According to r2SCAN+rVV10, single gallium atom on free-standing monolayer 1H-MoS$_2$ with O in place of both S atoms of one column (at its landing site) has a net atomic charge of Ga from Bader analysis of 0.77 e and a shortest Ga–O interatomic distance of 2.03 angstrom.

According to r²SCAN, the cadmium–fluorine complex (Cd$_\text{Ga}$–F$_\text{N}$) in wurtzite GaN [P6$_3$mc] (charge -1, atom: Ga with 1 F at 1.88 Å and 3 N at 1.90 to 1.92 Å, 1.9 Å from the defect) has a ground-state q$_{Bader}$(Ga) of 1.67 e and a Ga Bader charge variation ΔQ with respect to the perfect lattice of 0.06 e.

At the r²SCAN level, a gallium-on-nitrogen substitution in hexagonal Ta$_5$N$_6$ [P6$_3$/mcm] shows a q$_{Bader}$(Ga) of 0.75 e, a local magnetic moment on Ga of 0 μB, a trace of the relaxation volume tensor of 4.5 Å³, a d$_{min}$(Ga-N) of 2.13 angstrom and a d$_{min}$(Ga-Ta) of 2.63 angstrom.

At the r²SCAN level, the nitrogen–vacancy complex (N$_\text{P}$–Vac$_\text{P}$) in zinc-blende GaP [F$\bar{4}$3m] (charge +3, atom: Ga with 1 N at 1.95 Å and 2 P at 2.34 Å, 2.0 Å from the defect) shows a ground-state q$_{Bader}$(Ga) of 0.96 e and a Ga Bader charge variation ΔQ with respect to the perfect lattice of 0.16 e.

At the r2SCAN on r2SCAN+rVV10 geometries level, a surface Ga atom (bonded to 3 O, and to N of the adsorbate; 1.1 Å below the adsorbate-free surface's top heavy atom) beside the adsorbed product of the step O-H* + O-Hf(NMe2)3* → (O)2Hf(NMe2)2* + HNMe2 (earlier: Hf(NMe2)4 binds at O-H and loses NMe2 as HNMe2) on amorphous InGaZnO$_4$ with 6.9 OH groups/nm² (surface coverage 0.86 nm⁻²) (remark: one small patch, and a learned potential made the glass; the surface is metastable, as it has a lower form; the product may have lower forms) shows a ground-state partial charge on Ga from Bader analysis of 1.79 e and a Bader charge on Ga in the core-hole state, including the charge of the hole of 2.13 e.

At the r²SCAN level, Ga$_\text{i}$ diffusion in orthorhombic TiSi [Pnma] (setting with b shortest and a longest) shows a q$_{Bader}$(Ga) at the transition state of -0.73 e, a magnetic moment of Ga at the transition state of 0 μB, a transition-state relaxation volume of 24.5 Å³, a shortest Ga-Ti interatomic distance at the saddle point of 2.23 angstrom and a shortest Ga-Si interatomic distance at the saddle point of 2.25 angstrom.